Computed values

fluorite-type PtSn2 (No. 225), +1% biaxial strain parallel to (111) by optB88-vdW → density of states within about 0.2 eV of the Fermi energy 0.401 states/eV per atom, Fermi velocity averaged over the Fermi surface 8.539 10⁵ m/s, strain energy 1.449 meV atom⁻¹, mean in-plane stress (negative in compression) 0.871 GPa
FeSbS (Pmn21) by TASK → density of states within about 0.2 eV of the Fermi energy 0.194 states/eV per atom, spin polarisation in the vicinity of the Fermi level 40.96 %, maximum spin magnetic moment on a single atom 1.179 μB
HfZrCo4 (No. 216) by r2SCAN meta-GGA → density of states within about 0.2 eV of the Fermi energy 1.261 states/eV per atom
In3GaN3Sb (Pm) by DFT (PBEsol) → density of states within about 0.2 eV of the Fermi energy 0.186 states/eV per atom, Hill-averaged shear modulus GH 29.40 GPa, E_Hill 76.81 GPa, ν_VRH 0.306, longitudinal sound velocity vl (polycrystalline) 4.073 km s⁻¹, aggregate shear-wave velocity VS 2.153 km s⁻¹
Fe2Ni2Al (R-3m) by r2SCAN meta-GGA → density of states within about 0.2 eV of the Fermi energy 0.797 states/eV per atom, spin polarisation in the vicinity of the Fermi level -61.90 %, maximum spin magnetic moment on a single atom 2.851 μB
Au3Cu5 (No. 65) by r2SCAN-L → density of states within about 0.2 eV of the Fermi energy 0.304 states/eV per atom
Hf2V2CN2 (Imm2) by DFT (PBEsol) → density of states within about 0.2 eV of the Fermi energy 0.570 states/eV per atom, Hill-averaged shear modulus GH 131.0 GPa, E_Hill 331.9 GPa, ν_VRH 0.267, longitudinal sound velocity vl (polycrystalline) 6.329 km s⁻¹, aggregate shear-wave velocity VS 3.571 km s⁻¹
dimanganese nitride (Mn2N) (No. 194), under an applied pressure of 2 GPa by HSE06 hybrid DFT → density of states within about 0.2 eV of the Fermi energy 0.476 states/eV per atom
Au2Cd3 (No. 164) by HSE06 hybrid DFT → density of states within about 0.2 eV of the Fermi energy 0.304 states/eV per atom
PdAuSn (No. 107), at the lattice parameters of AgAuSn by AM05 → density of states within about 0.2 eV of the Fermi energy 0.381 states/eV per atom
Pd5SnP (P4/mmm) by r2SCAN meta-GGA → density of states within about 0.2 eV of the Fermi energy 0.449 states/eV per atom
BaRhSi2 (No. 166) by HSE06 hybrid DFT → density of states within about 0.2 eV of the Fermi energy 0.561 states/eV per atom, Fermi velocity averaged over the Fermi surface 5.070 10⁵ m/s
Ba4CoCuAg2N2 (No. 139) by r2SCAN+rVV10 → density of states within about 0.2 eV of the Fermi energy 0.477 states/eV per atom
BaPdN (No. 131) by r2SCAN+SOC → density of states within about 0.2 eV of the Fermi energy 0.421 states/eV per atom
Zr3Pd2Zn (No. 99) by DFT-LDA → density of states within about 0.2 eV of the Fermi energy 0.835 states/eV per atom
NiAgCu2 (No. 99) by WC → density of states within about 0.2 eV of the Fermi energy 0.526 states/eV per atom, Fermi velocity averaged over the Fermi surface 5.100 10⁵ m/s
Mg6Al2N (No. 225), at the lattice parameters of Mg6Ga2N by DFT (PBEsol) → density of states within about 0.2 eV of the Fermi energy 0.434 states/eV per atom
HfTiS3Se (No. 8) by rev-vdW-DF2 → density of states within about 0.2 eV of the Fermi energy 0.141 states/eV per atom
HfCuAl (No. 129) by r2SCAN+SOC → density of states within about 0.2 eV of the Fermi energy 0.594 states/eV per atom
PtNb2S4Se2 (No. 12) by r2SCAN+D3(BJ) → density of states within about 0.2 eV of the Fermi energy 0.169 states/eV per atom
TaNbV2N4 (No. 25) by r2SCAN+SOC → density of states within about 0.2 eV of the Fermi energy 0.083 states/eV per atom
ZrCu6Al (P4/mmm), on the lattice of ZrNi6Al by DFT-LDA → density of states within about 0.2 eV of the Fermi energy 0.552 states/eV per atom
Cu2HgSnSTe3 (No. 8) by DFT (PBEsol) → density of states within about 0.2 eV of the Fermi energy 0.087 states/eV per atom, Hill-averaged shear modulus GH 20.26 GPa, E_Hill 54.21 GPa, ν_VRH 0.338, longitudinal sound velocity vl (polycrystalline) 3.540 km s⁻¹, aggregate shear-wave velocity VS 1.752 km s⁻¹
BaNi3 (R-3m), +2% uniaxial strain along [0001], other dimensions held by DFT-LDA → density of states within about 0.2 eV of the Fermi energy 0.887 states/eV per atom, Fermi velocity averaged over the Fermi surface 2.837 10⁵ m/s, strain energy 2.627 meV atom⁻¹, axial stress under uniaxial loading (tensile positive) 2.670 GPa
CaLaNi2Si4 (No. 38), under an applied pressure of 4 GPa by r2SCAN meta-GGA → density of states within about 0.2 eV of the Fermi energy 0.389 states/eV per atom
Pt3In (No. 194) by HSE06 hybrid DFT → density of states within about 0.2 eV of the Fermi energy 0.680 states/eV per atom
Ta2W2Co (No. 139) by DFT (PBEsol) (remark: not the ground state) → density of states within about 0.2 eV of the Fermi energy 0.930 states/eV per atom, spin polarisation in the vicinity of the Fermi level 21.82 %, Hill-averaged shear modulus GH 86.82 GPa, E_Hill 233.3 GPa, C11 376.8 GPa, C12 226.9 GPa
Ti2Se (No. 194) by r2SCAN meta-GGA → density of states within about 0.2 eV of the Fermi energy 0.659 states/eV per atom
NbNi3 (No. 59), (010) in-plane biaxial strain of +1.6%, no out-of-plane cell relaxation by DFT (PBEsol) → density of states within about 0.2 eV of the Fermi energy 0.667 states/eV per atom, strain energy 10.00 meV atom⁻¹, mean in-plane stress (negative in compression) 8.067 GPa
3C-BaCrO3 by DFT (PBEsol) (remark: not the ground state) → density of states within about 0.2 eV of the Fermi energy 0.686 states/eV per atom, spin polarisation in the vicinity of the Fermi level 93.07 %, maximum spin magnetic moment on a single atom 1.690 μB
NbVPd2 (No. 123) by DFT (PBEsol) → density of states within about 0.2 eV of the Fermi energy 0.872 states/eV per atom, Hill-averaged shear modulus GH 96.37 GPa, E_Hill 251.8 GPa, C11 281.4 GPa, C12 213.9 GPa, C13 150.5 GPa
RhMn (No. 221) by MS2 → density of states within about 0.2 eV of the Fermi energy 0.670 states/eV per atom, Fermi velocity averaged over the Fermi surface 4.535 10⁵ m/s, spin polarisation in the vicinity of the Fermi level 79.49 %, maximum spin magnetic moment on a single atom 3.496 μB [measured: RhMn (tetragonal CuAu (L1_0) type, P4/mmm): ordered moment = 2.3 μB (for Mn, 77 K, neutron diffraction)]